compound; symmetry; functional; ΔEf [eV/atom]
GaTa4Te8; F-43m; r2SCAN+rVV10; -0.4